Calculated properties

Q: What does GGA-PBEsol give for B4N3P (Cm) (remark: without LO-TO splitting)?
A: The highest zone-center phonon frequency is 1056 cm⁻¹.

Task: estimate the r²SCAN result for Li3SbSe4 (I-42m) (remark: without LO-TO splitting).
Answer: highest zone-center phonon frequency 355 cm⁻¹

Q: What does PET-OMAD-S (machine-learned potential) give for Ga2InP2As (Cm) (remark: without LO-TO splitting)?
A: The highest zone-center phonon frequency is 357 cm⁻¹.

Q: What does PET-OMat-S (machine-learned potential) give for ScTiNbAu (P4mm) (remark: without LO-TO splitting)?
A: The highest zone-center phonon frequency is 240 cm⁻¹.

Q: What does GGA-PBEsol give for Pt5Mn (Cmmm) (-1% (010) biaxial strain) (remark: without LO-TO splitting)?
A: The highest zone-center phonon frequency is 220 cm⁻¹.

Task: estimate the r²SCAN result for TaNi2Si2 (I4/mmm) (remark: without LO-TO splitting).
Answer: highest zone-center phonon frequency 566 cm⁻¹

Q: What does LDA give for Pb3Sn2SeTe4 (I4mm) (remark: without LO-TO splitting)?
A: The highest zone-center phonon frequency is 127 cm⁻¹.

Task: estimate the r²SCAN result for InNaK2Br4 (P2/m) (remark: without LO-TO splitting).
Answer: highest zone-center phonon frequency 147 cm⁻¹

Task: estimate the LDA result for Cs2AlF5 (P4/mmm) (remark: without LO-TO splitting).
Answer: highest zone-center phonon frequency 638 cm⁻¹

Q: What does EAM (force field) give for Ag3Pt (Pm-3m) (+1% (111) biaxial strain) (remark: without LO-TO splitting)?
A: The highest zone-center phonon frequency is 190 cm⁻¹.

Task: estimate the PET-OMat-S (machine-learned potential) result for Mg4BeSSe4 (R3m) (remark: without LO-TO splitting).
Answer: highest zone-center phonon frequency 515 cm⁻¹

Q: What does r²SCAN give for VGaO4 (P2/c) (in the InVO4 lattice) (remark: without LO-TO splitting)?
A: The highest zone-center phonon frequency is 748 cm⁻¹.

Q: What does MACE-MPA-0+D3(BJ) (machine-learned potential) give for Na3TeO3F3 (R3) (under an applied pressure of 12 GPa) (remark: without LO-TO splitting)?
A: The highest zone-center phonon frequency is 807 cm⁻¹.

Q: What does GGA-PBEsol give for CuTiMg2 (I4/mmm) (remark: without LO-TO splitting)?
A: The highest zone-center phonon frequency is 288 cm⁻¹.

Task: estimate the r²SCAN+D3(BJ) result for InSbS3 (C2/m) (remark: without LO-TO splitting).
Answer: highest zone-center phonon frequency 322 cm⁻¹

Task: estimate the PET-OMat-S+D3(BJ) (machine-learned potential) result for TlRhTiMg (F-43m) (remark: without LO-TO splitting).
Answer: highest zone-center phonon frequency 298 cm⁻¹